Simulation summary

Compound  System  Functional  Remark  Result
clean Si(001) 2×1  reaction SnH4(g) → SnH3* + H* (dissociative adsorption; SnH3 goes to the Ge atom and H to the Si atom) at the two atoms of one dimer (bare Si and bare Ge), 2.36 nm² cell  r²SCAN+rVV10  this method missed its lab check on barriers; a barrierless path may exist  Ea from the adsorbed state 0.05 eV; apparent barrier referenced to separated reactants -0.69 eV; reverse barrier 1.63 eV
bare Mo(110)  reaction C2H3O* + H2 → C2H4O + H* at a full inhibitor layer of acetic acid (bound by AcOH → C2H3O* + O* + ½ H2; 3.9 per nm²), 1.54 nm² cell  RPBE//r²SCAN+rVV10  r2SCAN+rVV10 missed its lab check on layers' densities and losses  activation barrier relative to the adsorbed state 0.66 eV; transition-state energy referenced to the reactants at infinite separation 0.70 eV; energy change of reaction from isolated reactants to adsorbed products -0.06 eV; reaction energy between isolated reactants and isolated products -0.01 eV; ΔEr for non-interacting reactants going to non-interacting products, with the surface annealed -0.14 eV; energy of desorption of the volatile product 0.05 eV
otherwise H-covered 4H-SiC(000-1)  reaction SiH2Cl2(g) → SiH2Cl* + Cl* (dissociative adsorption) at two neighbouring top atoms (bare C and bare C), 0.98 nm² cell  RPBE//r²SCAN+rVV10  r2SCAN+rVV10 missed its lab check on barriers; a barrierless path may exist; a spin crossing wasn't calculated; its electronic state is in doubt  Ea from the adsorbed state 0.49 eV; apparent barrier referenced to separated reactants 0.68 eV; reverse barrier 2.44 eV; overall energy barrier (largest rise from any state to a later one) 0.68 eV
non-crystalline Al2O3  reaction Al-O + CH3OH → Al-OCH3 + H-O of one molecule with one Al-O bond, at one 1.73 Å bond picked for a low transition state, with the attacked Al bonded to 4 O, and the leaving O to 3 Al at angles of 127° and 134° to the bond  r²SCAN on r²SCAN+rVV10 geometries  barely checked against measurements; a learned potential made the glass; other bonds change too; probably about 0.2 eV too low, to judge by coupled cluster on molecules; the search is unsure in glasses with a metal; includes the molecule's move from another atom, where it may react more easily; the attacked bond doesn't fully break  reaction barrier measured from the molecule's most stable state beside the bond 0.32 eV